Simulation summary

Task: estimate the r²SCAN+rVV10 result for Bi2InK2Li [Ibam, #72].
Answer: electron density of states mass 0.66 m_e, effective density of conduction states at 300 K 1.3e+19 per cm³, distance to the next conduction band 0.83 eV, hole mass 0.53 m_e, hole density of states mass 1.2 m_e and effective density of valence states at 300 K 3.3e+19 per cm³

Task: estimate the r²SCAN+U+rVV10 result for YMnInBr6 [P-31c].
Answer: electron density of states mass 5.1 m_e, effective density of conduction states at 300 K 2.9e+20 per cm³, distance to the next conduction band of its spin 0.00 eV, hole mass 1.0 m_e, hole density of states mass 1.1 m_e and effective density of valence states at 300 K 3e+19 per cm³

Task: estimate the r²SCAN+U result for Bi2MnO6Ti [Pm, #6].
Answer: electron density of states mass 0.44 m_e, effective density of conduction states at 300 K 7.4e+18 per cm³, distance to the next conduction band of its spin 0.83 eV, hole mass 9.0 m_e, hole density of states mass 9.1 m_e and effective density of valence states at 300 K 6.9e+20 per cm³

Task: estimate the r²SCAN+rVV10 result for LaAmCl6 [P-6].
Answer: electron density of states mass 16 m_e, effective density of conduction states at 300 K 1.7e+21 per cm³, distance to the next conduction band of its spin 3.10 eV, distance to the conduction bottom of the other spin 2.60 eV, hole mass 6.0 m_e and hole density of states mass 3.4 m_e

Task: estimate the r²SCAN+rVV10 result for Br6CdCs2Cu [I4/mmm, #139].
Answer: electron density of states mass 6.1 m_e, effective density of conduction states at 300 K 3.8e+20 per cm³, distance to the next conduction band of its spin 2.01 eV, hole mass 0.99 m_e, hole density of states mass 1.4 m_e and effective density of valence states at 300 K 4e+19 per cm³

Task: estimate the r²SCAN+rVV10 result for Br8Li2PbTh [P-1, #2].
Answer: electron density of states mass 6.3 m_e, effective density of conduction states at 300 K 4e+20 per cm³, distance to the next conduction band 0.05 eV, hole mass 2.0 m_e, hole density of states mass 2.3 m_e and effective density of valence states at 300 K 8.5e+19 per cm³

Q: What does DFT (r2SCAN) give for BaNa2O6Se2 [P-1, #2]?
A: The electron density of states mass is 2.8 m_e, the effective density of conduction states at 300 K is 1.2e+20 per cm³, the distance to the next conduction band is 0.01 eV, the hole mass is 4.9 m_e, the hole density of states mass is 7.0 m_e and the effective density of valence states at 300 K is 4.6e+20 per cm³.

Task: estimate the r²SCAN+rVV10 result for C22H12Cl2 [P21/c].
Answer: electron density of states mass 5.8 m_e, effective density of conduction states at 300 K 3.5e+20 per cm³, distance to the next conduction band 0.00 eV, hole mass 2.7 m_e, hole density of states mass 5.2 m_e and effective density of valence states at 300 K 3e+20 per cm³

Task: estimate the DFT (r2SCAN) result for AmAs2Cs2O8 [I41/amd, #141].
Answer: electron density of states mass 13 m_e, effective density of conduction states at 300 K 1.2e+21 per cm³, distance to the next conduction band of its spin 0.00 eV, distance to the conduction bottom of the other spin 2.11 eV, hole mass 8.2 m_e and hole density of states mass 7.0 m_e

Task: estimate the r²SCAN+rVV10 result for C2H8I2N4S2 [C2/c].
Answer: electron density of states mass 4.5 m_e, effective density of conduction states at 300 K 2.4e+20 per cm³, distance to the next conduction band 0.00 eV, hole mass 1.9 m_e, hole density of states mass 2.3 m_e and effective density of valence states at 300 K 8.5e+19 per cm³

Q: What does r²SCAN+U give for CoFe4O8Zn [R3m, #160]?
A: The electron density of states mass is 4.1 m_e, the effective density of conduction states at 300 K is 2.1e+20 per cm³, the distance to the next conduction band of its spin is 0.00 eV, the distance to the conduction bottom of the other spin is 0.37 eV, the hole mass is 1.8 m_e and the hole density of states mass is 2.7 m_e.

Q: What does DFT (r2SCAN) give for Ba2F8Th [I4/mmm, #139]?
A: The electron density of states mass is 0.70 m_e, the effective density of conduction states at 300 K is 1.5e+19 per cm³, the distance to the next conduction band is 0.16 eV, the hole mass is 13 m_e, the hole density of states mass is 8.9 m_e and the effective density of valence states at 300 K is 6.7e+20 per cm³.

Q: What does DFT (r2SCAN) give for K4Pa3UO12 [Im-3m]?
A: The electron density of states mass is 7.8 m_e, the effective density of conduction states at 300 K is 5.5e+20 per cm³, the distance to the next conduction band of its spin is 0.00 eV, the distance to the conduction bottom of the other spin is 0.02 eV, the hole density of states mass is 17 m_e and the effective density of valence states at 300 K is 1.7e+21 per cm³.

Task: estimate the DFT (r2SCAN) result for 2H-LiNbS2 [P63/mmc, #194].
Answer: electron density of states mass 2.0 m_e, effective density of conduction states at 300 K 7.2e+19 per cm³, distance to the next conduction band 0.45 eV, hole mass 0.58 m_e, hole density of states mass 0.58 m_e and effective density of valence states at 300 K 1.1e+19 per cm³

Q: What does DFT (r2SCAN) give for CaY2Ge4O12 [Cmme]?
A: The electron density of states mass is 0.45 m_e, the effective density of conduction states at 300 K is 7.4e+18 per cm³, the distance to the next conduction band is 1.28 eV, the hole mass is 3.5 m_e, the hole density of states mass is 6.1 m_e and the effective density of valence states at 300 K is 3.7e+20 per cm³.

Q: What does r²SCAN+rVV10 give for Cl4HgLi2 [P-42m, #111]?
A: The electron density of states mass is 0.44 m_e, the effective density of conduction states at 300 K is 7.3e+18 per cm³, the distance to the next conduction band is 3.47 eV, the hole mass is 2.3 m_e, the hole density of states mass is 5.9 m_e and the effective density of valence states at 300 K is 3.6e+20 per cm³.